- transition state of the gas-phase silylation Ni(tmeda)Cl2 + SiH2Cl2 → Ni(SiHCl2)(tmeda)Cl + HCl, singlet path; tmeda: tetramethylethylenediamine: ωB97X-D3(BJ) (remark: spin-contaminated) magnitude of the net spin population on the first reactant's atoms 0.06
- the transition state of the gas-phase oxygen transfer Ir(C2H4)(acac) + N2O → IrO(C2H4)(acac) + N2, singlet path; acac: acetylacetonate: ωB97X-D3(BJ) (remark: spin-contaminated) magnitude of the net spin population on the first reactant's atoms 0.42